Calculated properties

amorphous InGaZnO$_{4}$, Ga atom (bonded to 5 O; 1.98 Å from the defect) at an O vacancy (charge +2; the missing O was bonded to 1 In, 1 Ga and 2 Zn; nearest metals Ga at 2.0 Å, Zn at 2.1 Å, Zn at 2.2 Å, In at 2.4 Å and Ga at 3.5 Å) by HSE06 on r2SCAN geometries (remark: such values missed their lab check; a learned potential made the glass) → quadrupole interaction constant C_Q of the ⁷¹Ga nucleus -11.7 MHz